bare wurtzite ZnO(10-10) surface, C atom (in CH3Al; bonded to 3 H and Al) of the adsorbed product of the step AlMe2* → AlMe* + Me* (earlier: AlMe3 monomer dissociates at its bond to Me), coverage 0.75 per nm² by r2SCAN ΔSCF on r2SCAN+rVV10 geometries (remark: its lab check passed, but had no case like this; the product may have lower forms) => BE(C 1s) relative to E_vac of the surface prior to adsorption (single-line experimental calibration) 288.83 eV
am-SiO2 with a surface F concentration of 4.1 at./nm², C atom (bonded to H, 2 C and Hf; one of 8 alike) of intact adsorbed Hf(MeCp)2Me(OMe), coverage 0.69 per nm² by PBEsol ΔSCF on r2SCAN+rVV10 geometries (remark: its lab check passed, but had no case like this; one small patch, and a learned potential made the glass; the surface is metastable, as it has a lower form; partly dissociated, with a bond stretched by over 18%) => BE(C 1s) relative to E_vac of the surface prior to adsorption (single-line experimental calibration) 290.44 eV
fluorinated monoclinic HfO2(-111) surface (18.3 F/nm²), C atom (bonded to H and 2 C; one of 3 alike) of intact adsorbed MgCp2, coverage 0.76 per nm² by PBEsol ΔSCF on r2SCAN+rVV10 geometries (remark: its lab check passed, but had no case like this; the surface is metastable, as it has a lower form; partly dissociated, with a bond stretched by over 18%; a bond of the surface opens; less sure, as electrons probably drifted into a level that the hole pulls down) => BE(C 1s) relative to E_vac of the surface prior to adsorption (single-line experimental calibration) 290.98 eV
bare α-Al2O3(0001), C atom (bonded to O and Co; C-O 1.14 Å, C-Co 1.78 Å; one of 3 alike) of intact adsorbed dicobalt hexacarbonyl tert-butylacetylene, coverage 0.73 per nm² by HSE06 ΔSCF on r2SCAN+rVV10 geometries (remark: its lab check passed, but had no case like this; a bond of the surface opens; less sure, as electrons probably drifted into a level that the hole pulls down) => BE(C 1s) relative to E_vac of the surface prior to adsorption (single-line experimental calibration) 293.54 eV
pristine Cu(111), C atom (bonded to 3 H and Si; one of 2 alike) of intact adsorbed SiMe2(OMe)2, coverage 1.14 per nm² by r2SCAN ΔSCF on r2SCAN+rVV10 geometries (remark: its lab check passed, but had no case like this; the hole is probably overscreened in this small cell) => C 1s core-level binding energy (CLBE, Fermi-level reference, aligned to one measured peak) 284.86 eV
clean NiSi(010) slab (Miller indices referred to the Pnma cell with b shortest), C atom (bonded to O and Co) of intact adsorbed CoCp(CO)2, coverage 0.89 per nm² by RPBE ΔSCF on r2SCAN+rVV10 geometries (remark: its lab check passed, but had no case like this; the thin slab distorts; the surface is metastable, as it has a lower form; partly dissociated, with a bond stretched by over 18%) => C 1s core-level binding energy (CLBE, Fermi-level reference, aligned to one measured peak) 285.71 eV
Ge(100)-p(2×2) (clean, buckled dimers), C atom (in C8H13Pt; bonded to 3 H and Pt; one of 2 alike) of reacted Pt(MeCp)Me3 (split into C8H13Pt (on Ge) and CH3 (on Ge)), coverage 0.78 per nm² by PBEsol ΔSCF on r2SCAN+rVV10 geometries (remark: its lab check passed, but had no case like this; other products may be lower) => BE(C 1s) relative to E_vac of the surface prior to adsorption (single-line experimental calibration) 288.68 eV
β-Si3N4(0001) with 6.0 F and 6.0 NH per nm², C atom (in C2H6N; bonded to 3 H and N; one of 2 alike) of reacted Zr(NMe2)4 (split into C6H18FN3Zr (with F from the slab, with no bond to the surface) and C2H6N (on Si)), coverage 0.67 per nm² by r2SCAN ΔSCF on r2SCAN+rVV10 geometries (remark: its lab check passed, but had no case like this; other products may be lower) => BE(C 1s) relative to E_vac of the surface prior to adsorption (single-line experimental calibration) 290.81 eV
hydroxylated monoclinic ZrO2(-111), with 4.5 bridging OH per nm², C atom (bonded to 3 H and In; 1.3 Å above the adsorbate-free surface's top heavy atom) of intact adsorbed InMe3, coverage 0.75 per nm² by HSE06 ΔSCF on r2SCAN+rVV10 geometries (remark: its lab check passed, but had no case like this; a bond of the surface opens) => BE(C 1s) relative to E_vac of the surface prior to adsorption (single-line experimental calibration) 288.10 eV
bare Si0.5Ge0.5(100), with buckled dimers (p(2×2)), C atom (bonded to 2 H, C and Zn; one of 2 alike) of intact adsorbed ZnEt2, coverage 0.82 per nm² by HSE06 ΔSCF on r2SCAN+rVV10 geometries (remark: its lab check passed, but had no case like this; one random arrangement of the alloy; at best metastable, as a reacted form is lower) => BE(C 1s) relative to E_vac of the surface prior to adsorption (single-line experimental calibration) 287.83 eV
pristine Ru(0001), C atom (bonded to H and C, and to 3 Ru of the surface) of intact adsorbed dicobalt hexacarbonyl tert-butylacetylene, coverage 0.63 per nm² by r2SCAN ΔSCF on r2SCAN+rVV10 geometries (remark: its lab check passed, but had no case like this; partly dissociated, with a bond stretched by over 18%) => C 1s core-level binding energy (CLBE, Fermi-level reference, aligned to one measured peak) 283.98 eV